Calculated properties

crystal, symmetry, system, theory, remark, result
the reaction Si(CH3)3(N(C(CH3)(NCH(CH3)2))(CH(CH3)2))* → Si(CH3)2(N(C(CH3)(NCH(CH3)2))(CH(CH3)2))* + CH3* on Cu(111), -, -, harmonic transition-state theory on rev-vdW-DF2, this method missed its lab check on barriers; the surface itself rearranges, "log10(k_1/s⁻¹), forward step, T = 200 °C -11.4; log10(k_1/s⁻¹), forward step, T = 300 °C -7.5; log10(k_1/s⁻¹), forward step, T = 400 °C -4.8; lg(k_rev/s⁻¹) at 300 °C, site-normalised, unit coverages -3.9; log10 of the reactive sticking coefficient at 300 °C -18.2"
monoclinic Al7InN8, "Cm, #8", "oxygen in an interstitial position (O_i), alloy with ordered site occupancies", r2SCAN with HSE06 band edges, a lower state may be missing; a further charge may be stable, most positive thermodynamically stable charge state 1 e; lowest thermodynamically stable charge state -2 e
co-substituted layered hexagonal GaN (no buckling allowed) with Be at a cation fraction of 4.17% and O at an anion fraction of 4.17%, -, "zero pressure, one Ga46Be2N46O2 SQS", r2SCAN+rVV10, -, cell volume per cation 22.05 Å³; axial ratio 1.446
4H-SiC, -, "chlorine-on-carbon substitution adjacent to antisite silicon on the carbon sublattice (ClC–SiC), 4H polytype, charge +1, Cs symmetry, local vibrational mode: the highest of 3, in a phonon gap", RPBE at r2SCAN's lattice, "its lab check passed, but had no case like this; the structure may be metastable in r2SCAN", harmonic frequency 682 cm-1
clean W(110) surface, -, "reaction Mo(cht)(CO)3 → Mo(cht)(CO)3* (between the inhibitors; Mo(cht)(CO)3 = tricarbonyl(cycloheptatriene)molybdenum) at a full inhibitor layer of bis(dimethylamino)dimethylsilane (bound by SiMe2(NMe2)2 → SiC4H12N* + C2H6N*; 1.3 per nm²), supercell area of 1.48 nm²", rev-vdW-DF2//r2SCAN+rVV10, "not checked against measurements; the inhibitors move aside, over an unknown barrier", E(adsorbed products) − E(separated reactants) -2.31 eV
monoclinic ZrO2, "P21/c, #14", "silver-on-zirconium substitution (AgZr), lowest-energy configuration for each charge state", DD-r2SCAN, not checked against measurements, "(3−/2−) thermodynamic transition level above the valence band edge 3.23 eV; shift per unit pressure of the (-2/-3) defect level measured from the valence band edge, E_T − E_V 38 meV/GPa; ∂(E_CBM − ε(-2/-3))/∂P -37 meV/GPa"
WCl2 + O⁺ dissociation channel of isolated WOCl2⁺, -, -, ωB97M-V//ωB97X-D3(BJ), not checked against measurements; a ground state's spin is unsure, reaction energy for dissociation at 0 K 12.57 eV
wet-etch step in which aqueous OH⁻ breaks the Si-H bond of SiGe (modeled as the cluster Si(GeH3)(SiH3)(OH)-H), -, "3 added explicit waters, c(etchant) = 1 mol/L, along the associative path", ωB97M-V/SMD//B3LYP-D4, this method missed its lab check, "Gibbs free energy of the reactant complex relative to the separated reactants at 25 °C -13.6 kJ/mol; Gibbs energy of activation for TS1 measured from the separated reactants (Si-O formation and H transfer, 25 °C) 34.8 kJ/mol; Gibbs energy of the addition intermediate at 25 °C measured from the isolated reactants -1.3 kJ/mol; free energy of the second transition state (Si–H bond breaking with 2 hydrogen transfers) with respect to the isolated reactants at 25 °C 36.9 kJ/mol; Gibbs energy ΔG of the post-reactive complex relative to the reactants at infinite separation (25 °C) -86.0 kJ/mol"